formula & system & functional & remark & surface work function [eV] & change in surface work function compared with the surface before modification [eV] \\
\hline
H-adsorbed Au(100) (θ = 8.9 H/nm², initially adsorbate-free surface) & lateral cell area of 1.34 nm² & RPBE//r2SCAN+rVV10 & r2SCAN+rVV10 missed its lab check on level shifts & 4.91 & 0.06 \\
initially bare ZrN(100), after replacing 9.5 N per nm² by 3 F each & lateral cell area of 0.84 nm² & RPBE//r2SCAN+rVV10 & a rebuilt layer, which a real surface needn't reach; its electronic state is in doubt & 5.03 & 2.91 \\